Calculated properties

Q: What does LDA give for an ultrathin sheet of monoclinic ordered Zr0.5Ti0.5Se2 in P2/m (1 layer thick)?
A: The cleavage energy is 0.27 J/m2.

Task: estimate the rev-vdW-DF2 result for an ultrathin sheet of 1T-Se2Ti (2L).
Answer: cleavage energy 0.39 J/m2

Task: estimate the r²SCAN+D3(BJ) result for an ultrathin sheet of monoclinic SSe5Sn3 in Cm (1 layer thick).
Answer: cleavage energy 0.29 J/m2

Task: estimate the r²SCAN+rVV10 result for an ultrathin sheet of tetragonal OSn (3L).
Answer: cleavage energy 0.52 J/m2

Q: What does rev-vdW-DF2 give for a sheet of AgCrP2Se6 in C2 (2 layers)?
A: The cleavage energy is 0.29 J/m2.

Task: estimate the PBE+D3(BJ) result for an ultrathin sheet of trigonal HfSTe in P3m1 (2L).
Answer: cleavage energy 0.45 J/m2

Q: What does rev-vdW-DF2 give for an ultrathin sheet of rhombohedral CaCl2 in R-3m (2L)?
A: The cleavage energy is 0.18 J/m2.

Task: estimate the rVV10 result for a sheet of NiPS4 in C2/m (1 layer).
Answer: cleavage energy 0.38 J/m2